Relaxed structures from a DFT study of Si2H6 adsorbed on Si-terminated NbSi2(10-12) precovered with 7.8 CH3O per nm²

They can include metastable forms and reference structures, such as a clean host or a free molecule. Learned potentials proposed many of the starting structures, and made any amorphous part.

A slab (C12H42Nb27O12Si62), relaxed in rev-vdW-DF2 with the first 45 atoms held:
155
Lattice="14.3393 0 0 -4.658 10.7008 0 0 0 25" pbc="T T F"
Si 10.837 1.617 6
Si 6.56 2.243 6.037
Si -0.275 5.184 6
Si 9.787 5.81 6.037
Si 2.952 8.751 6
Si -1.325 9.377 6.037
Si 13.782 0.504 6.487
Si 2.67 4.071 6.487
Si 5.897 7.638 6.487
Nb 8.364 0.541 6.881
Si 4.105 1.081 6.863
Nb 11.592 4.108 6.881
Si 7.332 4.648 6.863
Nb 0.479 7.674 6.881
Si 10.559 8.215 6.863
Nb 0.284 2.986 7.313
Nb 3.511 6.553 7.313
Nb 6.738 10.12 7.313
Nb 1.702 0.082 7.744
Nb 4.929 3.648 7.744
Nb 8.156 7.215 7.744
Si 9.119 3.031 7.763
Si -1.993 6.598 7.763
Si 1.234 10.165 7.763
Si 12.238 1.901 8.138
Si 1.126 5.468 8.138
Si 4.353 9.035 8.138
Si 6.803 2.023 8.588
Si 2.526 2.649 8.626
Si 10.03 5.59 8.588
Si 5.753 6.216 8.626
Si -1.082 9.157 8.588
Si 8.981 9.783 8.626
Si 9.748 0.911 9.076
Si -1.364 4.478 9.076
Si 1.863 8.045 9.076
Nb 4.331 0.947 9.47
Si 0.071 1.487 9.451
Nb 7.558 4.514 9.47
Si 3.298 5.054 9.451
Nb 10.785 8.081 9.47
Si 6.525 8.621 9.451
Nb 10.589 3.393 9.901
Nb -0.523 6.96 9.901
Nb 2.704 10.526 9.901
Nb 12.019 0.508 10.308
Si 5.099 3.427 10.315
Nb 0.907 4.063 10.296
Si 8.336 6.993 10.325
Nb 4.132 7.638 10.295
Si -2.787 10.573 10.316
Si 8.224 2.293 10.712
Si 11.449 5.849 10.705
Si 0.341 9.421 10.689
Si 2.728 2.447 11.235
Si 5.94 6.008 11.205
Si 1.711 6.615 11.239
Si 9.176 9.582 11.227
Si 4.933 10.195 11.235
Si 12.812 3.065 11.265
Si 5.739 1.349 11.724
Si -2.149 8.505 11.714
Si 8.95 4.922 11.796
Nb 0.302 1.407 11.975
Nb 3.535 4.961 11.977
Nb 6.756 8.543 11.978
Si 10.4 1.897 12.13
Si -0.652 5.467 12.124
Si 2.535 9.006 12.083
Nb 3.368 0.224 12.401
Nb 6.597 3.787 12.385
Nb 9.815 7.368 12.424
Si 12.064 0.344 12.932
Nb 7.983 0.827 12.861
Si 0.981 3.88 12.919
Si 4.186 7.465 12.919
Nb 0.1 7.96 12.855
Nb 11.211 4.455 12.953
Si 4.242 2.801 13.133
Si 7.399 6.375 13.106
Si -3.667 9.954 13.127
Si 1.002 10.273 13.431
Si -2.204 6.779 13.461
Si 8.825 3.131 13.688
Si 13.446 1.899 14.124
Si 2.324 5.463 14.111
Si 5.537 9.05 14.112
O 6.757 5.237 14.244
O 3.686 1.626 14.294
O 10.066 8.801 14.288
H 10.194 4.175 14.436
O 1.418 6.894 14.524
O 4.622 10.469 14.547
O 12.585 3.343 14.596
O 6.438 0.361 14.736
O -1.274 7.596 14.686
H 5.118 6.272 15.021
H 10.345 1.469 15.148
H -0.691 5.084 15.081
H 1.931 2.269 15.233
H 8.976 6.122 15.233
H 2.345 8.647 15.161
H -1.735 9.559 15.206
H 8.373 9.664 15.159
C 5.872 5.538 15.332
O 8.646 3.349 15.388
Si 10.37 5.606 15.411
C 9.247 9.062 15.441
C 2.912 1.841 15.482
H 6.648 2.766 15.46
C 9.845 0.599 15.593
O -0.362 1.354 15.621
C -1.072 4.175 15.566
H 5.351 4.619 15.621
O 2.798 4.938 15.637
C 1.936 7.721 15.587
O 6.034 8.529 15.632
C -1.581 8.579 15.684
H 8.903 8.1 15.84
H 11.089 6.803 15.932
H 2.758 0.866 15.969
H -0.232 3.626 16.007
C 6.038 0.267 16.103
C 7.483 3.042 16.126
H 2.742 7.204 16.122
H 10.585 0.036 16.173
H 3.46 2.517 16.155
H 6.464 5.941 16.169
H 9.848 9.6 16.189
H 0.615 10.188 16.218
H 9.034 0.928 16.252
H 1.124 7.941 16.293
H -2.474 8.296 16.254
H 5.613 1.22 16.446
H -1.771 4.449 16.37
H -0.726 8.633 16.371
H 6.908 0.009 16.728
H 7.197 3.913 16.732
H 4.325 9.064 16.74
C 13.231 1.327 16.831
H 12.35 1.985 16.8
H 7.689 2.211 16.82
C 2.039 4.908 16.836
H 1.099 5.478 16.759
C 5.243 8.457 16.809
H 12.887 0.299 17.039
H 4.951 7.412 17.007
H 1.792 3.865 17.097
H 10.529 2.932 17.395
Si 10.282 4.406 17.446
H -0.456 1.649 17.66
H 2.641 5.336 17.656
H 5.839 8.818 17.664
H 8.959 4.619 18.117
H 11.31 4.96 18.399
